At the r2SCAN+U level, MnTi2O6 [Fddd] shows a density of 4.13 g/cm³ and an energy above competing phases of 48 meV/atom.

According to r2SCAN+rVV10, TlYO₂ [R-3m] has a density of 8.11 g/cm³, an energy above competing phases of 92 meV/atom and a cohesive energy of 5.71 eV/atom.

At the r²SCAN level, CoSc9Ga2Ta3Nb9O48 [P2] shows a density of 5.60 g/cm³, an energy above competing phases of 15 meV/atom and a cohesive energy of 6.83 eV/atom.

According to r²SCAN, BaIrO₃ [P6₃cm] has a density of 8.42 g/cm³, an energy above competing phases of -4 meV/atom, a cohesive energy of 5.36 eV/atom and a states at Fermi level of 0.44 per eV per atom. In experiments on BaIrO3 (9R, C2/m), the density is 8.84 g/cm³ (crystallographic density).

According to r2SCAN+U, CsNaMnAs₂O₆ [Pc] has a density of 3.43 g/cm³ and an energy above competing phases of 103 meV/atom.

At the r2SCAN+rVV10 level, Ca₃MgTeSe₃ [P4/mmm] shows a density of 4.07 g/cm³, an energy above competing phases of 40 meV/atom and a cohesive energy of 4.36 eV/atom.

According to r²SCAN, CsBa₆Zr₇O₂₁ [R-3] has a density of 6.12 g/cm³, an energy above competing phases of 29 meV/atom, a cohesive energy of 6.64 eV/atom and a states at Fermi level of 0.33 per eV per atom.

According to GGA-PBEsol, Co₂BeAl [Fm-3m] has a density of 6.41 g/cm³, an energy above competing phases of 42 meV/atom and a states at Fermi level of 0.50 per eV per atom.